Calculated properties

According to DFT-LDA, tetragonal AgAsTe2Y2 (I-4m2) (remark: doubtful: it includes the strain energy of another functional's geometry) has an energy of formation of -0.7 eV per atom.
According to r2SCAN meta-GGA, body-centered cubic potassium ((001) plane strained biaxially by +1%) has a resistivity times mean free path, ρλ (in the basal plane) of 22.99 10⁻¹⁶ Ω m², a resistivity times mean free path, ρλ (along c) of 23.07 10⁻¹⁶ Ω m², an energy relative to the unstrained cell of 0.195 meV/atom and a mean in-plane stress, positive in tension of 0.034 GPa.
At the DFT (PBEsol) level, hexagonal Al3Ca3Ge2Pd (P-62m) (remark: without LO-TO splitting) shows a top optical phonon of 313 cm⁻¹.
According to RPA@r2SCAN, Sr2AlVO6 (Fm-3m) (remark: doubtful: it includes the strain energy of another functional's geometry) has an energy of formation of -3.1 eV per atom.
According to MACE-MPA-0 (machine-learned potential), tetragonal AgAu2Y (I4/mmm) has an energy of formation of -0.6 eV per atom.
At the HSE06 hybrid DFT level, BaZnGa (Imm2) shows a calculated band gap of 0.0 eV.
According to r2SCAN meta-GGA, monoclinic ordered Sn0.1Si0.3Ge0.6 (Cm) (under 8 GPa) has a lowest optical phonon at the zone centre (negative if imaginary) of 61.90 cm⁻¹.
At the EAM (force field) level, TiTaWMo (Pmmm) (remark: without LO-TO splitting) shows a top optical phonon of 279 cm⁻¹.
According to r2SCAN meta-GGA, tetragonal FNa2RbTe (P4/mmm) has a mean electron mass of 0.27 electron masses.
In experiments on AlCo2Cr (Fm-3m), the saturation moment per atom is 0.388 μB (ground state). According to DFT-LDA, L21 AlCo2Cr has a net moment of 0.8 μB per atom.
At the r2SCAN meta-GGA level, GaInAsSb (P3m1) (remark: without LO-TO splitting) shows a top optical phonon of 254 cm⁻¹.
According to AM05+U, LuAu5 (F-43m) has a volume of 19 Å³ per atom.
According to r2SCAN meta-GGA, Ba2SrCa (Pmmm) has a density of states within about 0.2 eV of the Fermi level of 1.232 states/eV per atom, a mean Fermi velocity of 2.801 10⁵ m/s, a Drude plasma energy (mean over directions) of 2.323 eV and a resistivity times mean free path, ρλ (mean over directions) of 29.63 10⁻¹⁶ Ω m².
At the r2SCAN meta-GGA level, trigonal Cd2HgSe6Zn3 (P3m1) shows a lowest optical phonon at the zone centre (negative if imaginary) of 19.81 cm⁻¹, a mean lattice thermal conductivity at 300 K of 1.945 W/(m K), a lattice thermal conductivity across the c axis at 300 K of 2.402 W/(m K) and a mean lattice thermal conductivity at 300 K with a single isotope of each element of 1.983 W/(m K).
At the HSE06 hybrid DFT level, monoclinic AlGaIn4N6 (Pm) (+2% [100] uniaxial strain) shows a volume of 14 Å³ per atom.
At the PET-OMAD-S (machine-learned potential) level, KRbNa2Cd2Te4 (C222) shows an energy of formation of -0.7 eV per atom.